Calculated properties

Task: estimate the DFT-LDA result for Y2Ni2GeSi (space group P-6m2).
Answer: energy of formation -0.78 eV/atom